Simulation summary

HfO2 (Pca2₁) ((011) film, biaxial strain ε = -1%, lowest-lying unconstrained +P to −P path found, 32 f.u.) was studied in DFT (LDA) (remark: not checked against measurements), where its activation barrier for ferroelectric switching equals 36.5 meV per formula unit.
Within RPBE//rev-vdW-DF2, the reaction Al(hfac)* → Al* + hfac* on Rh(111) (hfac: hexafluoroacetylacetonate) is found to have an activation energy (E_a) relative to the adsorbed reactant state of 1.59 eV.
MoCl5 adsorbed on a full inhibitor layer of bis(dimethylamino)dimethylsilane (bound by SiMe2(NMe2)2 → SiC4H12N* + C2H6N*; 1.3 per nm²) on pristine W(110) (1.48 nm² supercell, gas pressure 10 Pa) was studied in transition-state theory on rev-vdW-DF2//r²SCAN+rVV10 (remark: not checked against measurements; the adsorbed precursor is ionized, so this holds only at about one per cell; with estimated vibrations), where its log₁₀ of the equilibrium fractional surface coverage of the undissociated molecule at 400 °C, reactions excluded equals -1.6.
Within ωB97X-D3(BJ), the gas-phase reaction Mo(MeCp)(CO)(NO) + B(OH)(OSiH3)2 → MoH(OB(OSiH3)2)(MeCp)(CO)(NO) (second reactant: a molecular model of boron's hydroxyl; surface modeled: silica) is found to have a Hirshfeld charge q_Mo in reactant 1 of 0.43 e, a reacting H-O bond distance in reactant 2 of 0.96 angstrom and a Mayer bond order in reactant 2 of the H–O bond involved in the reaction of 0.91.
a single Ir atom adsorbed at a close-packed step of Mo(110) was studied in transition-state theory on PBEsol with r²SCAN+rVV10's prefactor (remark: the same calculation in r2SCAN+rVV10 missed its lab check on barriers; the prefactor is assumed, and may be tenfold off), where its Γ_ex per path for step descent at 25 °C equals 0.0051 s⁻¹, its Γ_ex per path for step descent at 100 °C equals 3.9 s⁻¹, its Γ_ex per path for step descent at 250 °C equals 7700 s⁻¹ and its Γ_ex per path for step descent at 400 °C equals 520000 s⁻¹.
oxygen vacancy (V_O) close to the interface between amorphous HfO2 and amorphous InGa3Zn2O8 (a-InGa3Zn2O8 side, 5.0 Å from interface 2, local coordination 2 Ga + 1 In) was studied in TASK (remark: one site in one model; a nearby site is lower; a lower state of another sort isn't counted; includes a wider rearrangement of the stack; not converged with the cell's size; a lower structure may be missing; the same calculation in HSE06 missed its lab check), where its effective correlation energy U (negative for negative-U behavior), charge state +1 equals -1.86 eV.
The band of the symmetric N-H stretch of NH2 bonded to Hf and Si (one mode per cell) at the reacting site after the step N-H* + Hf(NEtMe)4 → N-Hf(NEtMe)3* + HNEtMe on (0001) surface of β-Si3N4 bearing 6.0 NH2 and 6.0 NH per square nanometer (computational cell 1.5 nm² in area) was studied in rev-vdW-DF2 (remark: not checked against measurements; the product may have lower forms), where its IR intensity per cell from the dynamic dipole normal to the surface equals 0.0 km/mol.
Within DFT (r2SCAN), interstitial H in amorphous In-Zn oxide (In:Zn = 1:2) (156-atom sample no. 7, Fermi level at the conduction band minimum, against ½H2) (remark: a learned potential made the glass; the activation energy is too high, to judge by measurements; a lower path may be missing) is found to have an E_f + E_m (lowest formation energy, long-range migration barrier), q = +1 of -0.09 eV.
An O atom (neighbours Ga at 1.88 Å (which has 4 O), Zn at 1.92 Å (4 O), Zn at 1.95 Å (4 O)) in a-InGaZnO (In:Ga:Zn = 1:2:1) (pristine, quenched model 4, 1 eV broadening, energies calibrated against the measured ZnO peak) was studied in r²SCAN with a full core hole (remark: not checked against measurements; a learned potential made the glass), where its O K-edge XAS peak cross-section (1st of 2 peaks) equals 1.21 Mb and its O K-edge XAS intensity at the top of peak 2 of 2 (as a cross section) equals 0.63 Mb.
Within LAK on r²SCAN geometries, a Zn atom (bonded to 5 O; 3.29 Å from the defect) at an O vacancy holding one H (charge -1; as H on metal; the missing O was bonded to 2 Ga and 1 Zn; nearest metals Zn at 1.4 Å, Ga at 1.4 Å, Ga at 2.0 Å, Zn at 3.4 Å and Zn at 3.7 Å) in InGaZnO4 quenched into the amorphous state at 3 K ps⁻¹ (remark: such values missed their lab check; a learned potential made the glass; it may ionize in a larger cell; metals trap two of the electrons, and in HSE06 such forms are almost never as stable as charge +1) is found to have a ⁶⁷Zn quadrupolar coupling constant C_Q of -33.1 MHz.
Within HSE06 at r²SCAN's lattice, the C_O defect in corundum (Al2O3) (charge -2, C1 symmetry, local vibrational mode: the 2nd highest of 2) (remark: its lab check passed, but had no case like this; may lie within the host's longitudinal optical band) is found to have a harmonic vibrational wavenumber of 912 cm-1.
Within CCSD(T)//ωB97X-D3(BJ), the gas-phase dissociative ionization e⁻ + SiH2(py) → SiH(py)⁺ + H + 2 e⁻ (py: pyridine) (remark: not checked against measurements) is found to have a thermodynamic threshold (T = 0 K) of 8.97 eV.
Within RPBE on rescaled r²SCAN geometries, a freestanding 1.06 nm thick membrane with (110) surface orientation, made of IrAl in Pm-3m (5 atomic layers thick, top surface covered by an ordered oxygen overlayer at 7.9 atoms nm⁻²) (remark: not checked against measurements) is found to have an E_ads per O atom (vs. ½ O2, negative = exothermic, ZPE excluded) of -2.62 eV.
The reaction HfCp(NMe2)3 → Hf(C5H5)(NMe2)2* + NMe2* (with further changes of bonds; HfCp(NMe2)3 = (cyclopentadienyl)tris(dimethylamido)hafnium) on Cu2O(100) with 5.6 bridging OH/nm² (model of native copper oxide) (1.43 nm² of surface per supercell) was studied in HSE06-D3(BJ)//r²SCAN+rVV10 (remark: not checked against measurements; other bonds change too), where its ΔE_r for forming the adsorbed products from the non-interacting reactants equals -2.09 eV.
LiTaO3 in R3c (LiNbO3-type, uniaxial strain perpendicular to (11-20), lateral lattice parameters fixed) was studied in DFT (r2SCAN), where its tensile stress (true) at 12% extension equals 12.8 GPa, its tensile stress (true) at 15% extension equals 12.6 GPa and its tensile stress (true) at 18% extension equals 12.0 GPa.
Within DLPNO-CCSD(T)/CBS//B3LYP-D4 plus ωB97M-V/SMD solvation, the Si–Cl cleavage reaction of SiCl(OH)2-Cl with OH⁻ in water (direct reaction in 1 M etchant without forming an adduct, 3 extra explicit solvent waters) (remark: this method missed its lab check) is found to have a relative Gibbs energy of the pre-reactive complex (25 °C, separated reactants as zero) of -42.1 kJ mol⁻¹, a relative Gibbs energy of the TS at 25 °C (Si-O formation, Si-Cl cleavage and 3 H transfers, separated reactants = 0) of 9.4 kJ mol⁻¹ and a G(product complex) − G(separated reactants) at 25 °C of -130.4 kJ mol⁻¹.
Within PW6B95-D3(BJ)//ωB97X-D3(BJ), the gas-phase reaction Hf(CH3)2Cp2 + C6H5OH → Hf(OC6H5)(CH3)2Cp + CpH (second reactant: a molecular model of a phenolic hydroxyl; surface modeled: an oxidised carbon mask, or a resist) (remark: not checked against measurements; part of the path wasn't followed, so the barrier may be higher) is found to have an enthalpic barrier at 298 K from infinitely separated reactants along the singlet reaction path of 80.1 kJ mol⁻¹.
Within transition-state theory on RPBE with PBEsol's prefactor, a single adatom of W on Ru(0001) with one quarter of its top-layer sites taken by Mn (remark: not checked against measurements; the added element's arrangement is assumed) is found to have a site-to-site jump frequency per path along the easiest direction at 25 °C of 5.4e-06 s⁻¹, a site-to-site jump frequency per path along the easiest direction at 100 °C of 0.020 s⁻¹, a site-to-site jump frequency per path along the easiest direction at 250 °C of 220 s⁻¹ and a site-to-site jump frequency per path along the easiest direction at 400 °C of 40000 s⁻¹.
Within r²SCAN+rVV10 with PBEsol's Born charges and ε∞, rutile-phase TiO2 containing 1 Al in place of Ti and 1 F in place of O per 8 formula units ((110) film with in-plane lattice fixed to SnO2, most favorable arrangement found, P1 symmetry, a ≤ b in the ideal rutile frame, one domain, fixed-cell response at 0 K) (remark: this method missed its lab check; the cell is polar, so this may be a frozen ferroelectric's response; undoped rutile TiO2 comes out much too soft) is found to have a lowest principal static dielectric constant of 36.3, a second-largest principal static dielectric constant of 40.5 and a largest principal zero-frequency dielectric constant of 84.3.
The Va_Si-O_N associate in Si2N2O in Cmc2_1 (charge 0, spin 1/2, about C1 symmetry, nucleus: O with 2 Si at 1.63 Å, part of the defect, 3.92 Å from the atom with the most spin) was studied in hybrid DFT (HSE06), where its ¹⁷O HFC principal value A_ii (lowest in magnitude) equals 0.03 MHz, its oxygen-17 hyperfine interaction tensor eigenvalue with the middle absolute value equals 0.05 MHz, its largest-magnitude principal value of the ¹⁷O hyperfine tensor equals -0.38 MHz and its core contribution to the ¹⁷O Fermi contact term equals 0.01 MHz.
Within one-shot HSE06 on r²SCAN+rVV10 orbitals and geometries, a free-standing (011) slab of monoclinic (P21/c) ZrO2 with 8 cation layers (peroxo groups on both surfaces from 3 additional O per 38 Å² on each) (remark: not checked against measurements) is found to have a surface energy (mean of both faces, relative to the crystal and free O2 at 0 K) of 2.33 J/m^2, a relative energy ΔE taking the bulk m-phase (P21/c) and isolated O2 at 0 K as zero of 690.8 meV per cation, an adsorption energy per O atom as peroxide, relative to the bare film and O2 (negative if favorable) of 0.669 eV and an IP − IP_bare (each from the bulk valence band edge and averaged over both faces) of 1.37 eV.
Within RPBE//r²SCAN+rVV10, the etch step *NH + HCl(g) → Cl (on 1 Ga) + *NH-H (HCl splitting its H-Cl bond) on GaN(10-10) surface with one terminal Ga-F bond per top-layer Ga and one terminal N-H bond per top-layer N (simulation box with 0.99 nm² in-plane area) (remark: not checked against measurements) is found to have a ΔE_ads prior to reaction (< 0 when bound) of -0.03 eV and a product energy minus the sum of the isolated reactant energies of 1.68 eV.
Within scalar-relativistic r²SCAN, a pair of neutral Co and Mo atoms in vacuum (lowest electronic state found, relative to the separated-atom limit) (remark: not checked against measurements; r2SCAN's free Co atom has a configuration that isn't the lowest in CCSD(T)) is found to have an interatomic potential at 0.9 Å of 171.1 eV, an interatomic potential at 1 Å of 100.8 eV, an interatomic potential at 1.1 Å of 59.34 eV, an interatomic potential at 1.2 Å of 34.35 eV, an interatomic potential at 1.3 Å of 19.25 eV and an interatomic potential at 1.4 Å of 10.34 eV.
Within optB88-vdW//rev-vdW-DF2, Ti-covered Al3Ti(110) surface with Al termination (atomic Ti adlayer) (slab area 1.4 × 10⁻¹⁴ cm² per cell) (remark: not checked against measurements) is found to have an average formation energy per adsorbate at a coverage of 0.7 nm⁻², relative to bulk Ti of 0.79 eV.
Within r²SCAN+rVV10, a C atom (bonded to 2 H and 2 C; one of 2 alike) of intact adsorbed BuSH on uncovered (111) face of CoSi2 with a terminal silicon–cobalt–silicon trilayer (adsorbed at an areal density of 0.91/nm²) is found to have an interatomic distance between bonded C and H atoms of 1.10 angstrom, a shortest C–C bond length of 1.52 angstrom, a longest C–C bond of 1.53 angstrom and a vertical distance above the highest heavy atom of the adsorbate-free surface of 3.8 angstrom.
cyclo[CH(SiH)CHCHCHCH] adsorbed on δ-phase Ni2Si(100) with Ni termination (axes b < a < c) was studied in rev-vdW-DF2, where its net QTAIM charge on the adsorbate equals -0.01 e, its work function change upon adsorption at one adsorbate per 1.05 nm² equals -0.74 eV and its highest unscaled harmonic adsorbate frequency ω_max equals 3099 cm-1.
SiHCl on Co/Si-terminated CoSi(100) was studied in rev-vdW-DF2, where its minimum bond length from adsorbed-species silicon to surface cobalt equals 2.28 angstrom, its shortest bond from adsorbate Si to surface Si equals 2.60 angstrom, its minimum bond length from adsorbed-species chlorine to surface cobalt equals 2.44 angstrom, its Si-H bond length of the adsorbed species equals 1.50 angstrom and its Si-Cl bond length of the adsorbed species equals 2.24 angstrom.
MoO2Cl2 on clean monoclinic WO3(001) (adsorbed without dissociation, 0.92/nm²) was studied in r²SCAN+rVV10, where its surface distortion energy equals 0.48 eV, its adsorbate preparation energy equals 0.61 eV, its interaction energy between the distorted adsorbate and distorted surface equals -2.33 eV, its nonlocal correlation contribution to the adsorption energy (dispersion) equals -0.45 eV, its adsorption-induced change in zero-point energy equals 0.03 eV and its highest harmonic ν̃ of the adsorbate equals 1028 cm-1.
A C atom (in C6H18HfN3; bonded to 3 H and N; one of 6 alike) of the adsorbed product of the step Hf(NMe2)4 → Hf(NMe2)3* + NMe2* on clean (100)-oriented TiN surface (adsorbed at an areal density of 0.86/nm²) was studied in r²SCAN ΔSCF on r²SCAN+rVV10 geometries (remark: its lab check passed, but had no case like this; the program warned about the relaxation's electronic state; the product may have lower forms; the hole is probably overscreened in this small cell), where its C 1s core-electron binding energy (CEBE) from E_F on a scale anchored to one measured line equals 286.72 eV.
Within rev-vdW-DF2, Ge in place of one N atom 0.8 Å below the N-terminated ε-TaN(10-11) surface (Ge displaced from the lattice site after relaxation) (remark: this method missed its lab check on pure metals) is found to have a substitution energy (Ge taken from solid Ge, N returned to gaseous NH3 minus 3/2 H2) of 1.50 eV and a ΔE_seg (this site minus the equivalent site at 4.8 Å depth) of -4.92 eV.
a free-standing α-PbO2-type (Pbcn) GeO2(100) slab with 5 cation layers (Miller indices referred to a 4.3 × 5.3 × 4.8 Å cell, clean surface) was studied in r²SCAN+rVV10 (remark: not checked against measurements), where its cation layer 1–2 spacing (surface layer = 1, avg. of both sides) equals 2.117 angstrom and its cation layer 2–3 spacing (surface layer = 1, avg. of both sides) equals 2.152 angstrom.
a single adatom of Mo on Cu(111) with one quarter of its top-layer sites taken by Ta was studied in r²SCAN+rVV10 (remark: the adatom is metastable, as it's lower once it enters or rearranges the surface; the adatom is partly embedded, or the surface buckles under it; functionals disagree on its spin; the added element's arrangement is assumed), where its closest Ta separation at the energetically most favourable adsorption site equals 2.29 angstrom, its height above the topmost atom of the clean surface at the most stable adsorption site equals 1.66 angstrom, its q_Bader at the most stable adsorption site equals 0.16 e and its abs(μ_spin) on the adatom (Hirshfeld, lowest site) equals 1.76 μB.